According to hybrid DFT (HSE06), a vacant O site with H introduced at the defect near the boundary between Si4O5N2 and (001)-oriented Si (0.6 Å into the amorphous Si4O5N2 from interface 1) (remark: one site in one model; not checked against measurements) has a H binding energy, E_F at the top of the Si valence band, reference interstitial H 4.3 Å into amorphous Si4O5N2, positive when bound of 1.77 eV, an E_B for H relative to H_i 4.3 Å into a-Si4O5N2 (E_F at Si midgap, E_B > 0 bound) of 1.97 eV and a H binding energy (positive if bound) relative to interstitial H 4.3 Å into amorphous Si4O5N2, Fermi level at the CBM of Si of 2.13 eV.